First-principles data

monoclinic ZrO2 (P21/c), La on Zr's site next to a vacancy of O, charge +2, spin 1/2, on the O site with 3 Zr at a mean 2.09 Å, about C1 symmetry, nucleus: Zr with 6 O at 1.98 to 2.15 Å, 2.15 Å from the atom with the most spin by PBEsol on HSE06 geometries (remark: the isotropic part is numerically unsure by about 3 MHz; the isotropic part lacks core polarization) -> ⁹¹Zr Fermi contact term A_iso 8.85 MHz
HfZrO4 (Pc), lanthanum atom occupying a hafnium lattice site complexed with an yttrium atom occupying a hafnium lattice site (La_Hf–Y_Hf), polar orthorhombic phase, Hf and Zr in alternate (001) planes, charge -1, spin 1/2, about C1 symmetry, nucleus: Zr with 7 O at 2.04 to 2.30 Å, 4.04 Å from the atom with the most spin by PBEsol on HSE06 geometries (remark: this charge is never the stable one; the isotropic part is numerically unsure by about 3 MHz; the isotropic part lacks core polarization) -> ⁹¹Zr Fermi contact term A_iso -10.9 MHz